Ge2Ni2U [I4/mmm, no. 139] by rVV10 => E_form -0.39 eV/atom
Cs2MgSi [Cmcm, no. 63] by PET-OMat-S (machine-learned potential) => bulk modulus 10 GPa